Simulation summary

| formula | space group | method | enthalpy of mixing ΔH_mix from the Imm2 end members Mg2ZnSSe2 and Hg2ZnSSe2 [meV/atom] |
|---|---|---|---|
| HgMg3S2Se4Zn2 | No. 1 | HSE06 | 0.760 |